antiparallel bilayer of Bi2Se3 in AbCaB BaCbA stacking, bottom-up stacking notation, uppercase anions | r2SCAN+rVV10 (remark: not checked against measurements) | energy relative to AbCaB CbAcB stacking: 113.35 meV per unit cell | interlayer distance between facing atomic planes: 3.731 Å
fivefold site on the (01-12) surface of CrF3, reaction Cr(CH3)* + F* + Al(CH3)3(g) → Cr(CH3)2* + AlF(CH3)2(g) at a top Cr atom (originally bonded to 5 F), lateral cell area of 1.27 nm² | HSE06-D3(BJ)//r2SCAN+rVV10 (remark: not checked against measurements; a state may be metastable) | ΔE of ligand uptake: 1.07 eV
gaseous As(NEt2)2(OH), name: bis(diethylamino)(hydroxy)arsine | PBE0-D3(BJ)//ωB97X-D3(BJ) (remark: not checked against measurements) | VIE: 7.42 eV | adiabatic ionization energy: 7.01 eV
ZnTe (zinc telluride) in F-43m, No. 216, Sc on the Zn site (ScZn), total magnetization (μB): 0 for q = +1, 1 for q = 0 | r2SCAN (remark: such values missed their lab check) | emission linewidth at 0 K for electron capture by the +1 charge state: 0.12 eV | full width at half maximum of the emission band at 0 K for hole capture at charge 0: 0.12 eV
clean (10-10) surface of wurtzite ZnO, F atom (bonded to Mo; F-Mo 1.85 Å) of intact adsorbed MoF6, surface coverage 0.75 nm⁻² | r2SCAN on r2SCAN+rVV10 geometries (remark: at best metastable, as a reacted form is lower; a bond of the surface opens; less sure, as electrons probably drifted into a level that the hole pulls down) | Bader charge on F in the core-hole state, including the charge of the hole: 0.05 e | screening electrons gained by the adsorbate with the core hole (Bader count, which overstates charge transfer): 0.53
clean niobium (110) surface, ordered monolayer of the thiol C18H38S (R-SH → RS* + ½ H2, R = octadecyl), 5.21 molecules/nm², 2 per cell | optB88-vdW on rev-vdW-DF2 geometries (remark: this kind of calculation missed its lab check; such changes were mostly too negative; noisy by about 0.05 eV) | change in work function after coating (Δφ): -2.22 eV
elementary step SiHCl3* → SiHCl2* + Cl* on the Si termination of tetragonal MoSi2(112) at 14.5 nm⁻² F precoverage, simulation cell of 1.24 nm² in the surface plane | optB88-vdW//rev-vdW-DF2 (remark: the same calculation in rev-vdW-DF2 missed its lab check on clean surfaces' barriers; the surface itself rearranges; the layer has a lower arrangement that the search missed; the layer rearranges into a higher form than its reference, and a lower one may exist; may include a further rebuilding of the surface) | energy barrier for the surface reaction from the adsorbed initial state: 3.14 eV
wurtzite beryllium monoxide, F-F pair (FO–FO), charge 0, atom: Be with 1 F at 1.53 Å, 2 O at 1.63 to 1.68 Å and 1 Be at 2.16 Å, 1.4 Å from the defect | r2SCAN (remark: leaves out electrons in basins with no nucleus) | Be Bader charge q (ground state): 1.62 e | change in Be Bader charge relative to the perfect crystal: -0.10 e
bare rutile SnO2(110) after adsorption of 3.1 H per nm², lateral cell area of 1.29 nm² | r2SCAN+rVV10 (remark: a rebuilt layer, which a real surface needn't reach; electrons probably enter the slab's conduction band, so it's sensitive to the cell and method; from a provisional projection; sensitive to the slab's thickness) | mean ICOHP for H-O pairs where the added H binds to 1 O: -9.24 eV | avg. H-O bond order from ICOBI, added H on 1 O: 0.79
β-Si3N4(0001) with 6.0 NH2 and 6.0 NH per nm², reaction N-H* + N-Mg(C5H5)* → (N)2Mg* + CpH (later ligand exchange; following N-H* + MgCp2 → N-Mg(C5H5)* + CpH; the grafted Mg is bonded to one N and two NH2 of the surface), 1.50 nm² cell | r2SCAN+rVV10 | q_Hirshfeld(reacting H) at the TS: 0.05 e | q_Hirshfeld(reacting Mg) at the TS: 0.47 e | top of the slab's occupied states referenced to vacuum after the step once any gaseous product has left: -3.92 eV | slab LUMO energy relative to vacuum after the reaction step (any gaseous product removed): -0.80 eV | difference in surface-normal dipole per cell, reacted surface without any gaseous product minus the step's starting surface (positive towards the vacuum): 0.89 e Å
gaseous Si(nBu)F3, name: butyltrifluorosilane | CCSD(T)//ωB97X-D3(BJ) (remark: not checked against measurements) | VIE: 11.53 eV | adiabatic ionization energy: 10.39 eV
gas-phase oxidative addition Pt(CH3)2(cod) + HBr → PtH(CH3)2(cod)Br, cod: 1,5-cyclooctadiene | ωB97X-D3(BJ) | entropy of the singlet transition state relative to the separated reactants at 298 K and 1 bar: -149.2 J/(mol K) | ZPE contribution to ΔH‡ relative to the separated reactants on the singlet surface: 4.5 kJ mol⁻¹